formula	system	method	remark	result
a single Ru adatom on Co(0001) with Ni in a quarter of its top layer	-	RPBE	the same calculation in r2SCAN+rVV10 missed its lab check on metal adatoms; the added element's arrangement is assumed	adatom binding energy relative to the free atom (negative = bound) -4.124 eV
free-standing ZrO2 slab (parent phase: tetragonal P42/nmc, orientation: (101), cation layers: 5)	indexed to lattice parameters 3.6, 3.6 and 5.2 Å, both faces N-substituted, each with 1 × (2 N for 3 O) per 45 Å² cell	r²SCAN+rVV10	not checked against measurements; it may have no barrier to the lower form; only metastable	cation interlayer distance d_1,2, counted from the higher-vacuum-level face 2.925 Å; cation interlayer distance d_2,3, counted from the higher-vacuum-level face 3.017 Å; cation interlayer distance d_3,4, counted from the higher-vacuum-level face 3.034 Å; cation interlayer distance d_4,5, counted from the higher-vacuum-level face 2.880 Å
a free-standing (101) film of 5 cation layers cut from tetragonal (P42/nmc) Hf0.5Zr0.5O2	indexed on a 3.6 × 3.6 × 5.2 Å cell, Hf and Zr in alternate planes, with 4 × (O replaced by NH) on each face per 45 Å² cell	PBEsol on r²SCAN+rVV10 geometries	not checked against measurements	surface energy (mean of both faces, relative to the crystal and free NH3 and H2O at 0 K) 2.7 J m-2; energy with respect to the bulk monoclinic (P21/c) phase and isolated NH3 and H2O molecules at 0 K 853.7 meV per cation; ΔE_bulk of the parent phase relative to the m-phase (P21/c) 106.6 meV per cation; E(products) − E(reactants) per O replaced by NH when the bare slab reacts with NH3 and liberates H2O 1.012 eV
Si_2O≡Si dangling bond near the Si(001)/SiO2 interface	1.2 Å into the Si from interface 1, total charge 0, reaction: Si-H + H′2 → Si-H′ + HH′	r²SCAN+rVV10	one path at one site in one model; the same calculation in HSE06 missed its lab check	Ea (forward) 2.06 eV; reverse energy barrier 1.44 eV; ΔE_rxn 0.62 eV